First-principles data

r2SCAN run on tetragonal SrAl3B in P4mm finished: formation energy = -0.3 eV atom⁻¹
r2SCAN run on monoclinic ScIn2N3 in Pc finished: cell volume per atom = 14 Å^3/atom
HSE06 run on orthorhombic Sr2PdO3 in Immm finished: calculated band-gap energy = 2.0 eV
r2SCAN run on orthorhombic Ho4Ga2AlSi2 in Cmcm finished: cell volume per atom = 22 Å^3/atom
DD-r²SCANH with spin-orbit coupling run on LiPaUO6 in Pbcn finished: calculated band-gap energy = 3.4 eV
HSE06 run on rhombohedral YMn3O5 in R-3m finished: calculated band-gap energy = 1.8 eV
r2SCAN run on Ba3V2O7 in P21/m finished: bulk modulus = 90 GPa
r²SCAN+rVV10 run on orthorhombic ZrMnP2S in Cmmm finished: cell volume per atom = 16 Å^3/atom
r2SCAN run on monoclinic NaAlTe2 in C2/c finished: formation energy = -0.8 eV atom⁻¹
r2SCAN run on ScAu2Al in Fm-3m finished: theoretical density = 11.01 g/cm3, cohesive energy (E_coh) = 4.35 eV atom⁻¹, D(EF) = 0.44 per eV per atom
r2SCAN run on CaFeIn3O4 in Cm finished: theoretical density = 6.62 g/cm3, energy relative to competing phases = 63 meV atom⁻¹, D(EF) = 0.10 per eV per atom
r²SCAN+rVV10 run on orthorhombic AuSbS3 in Pnma finished: cell volume per atom = 22 Å^3/atom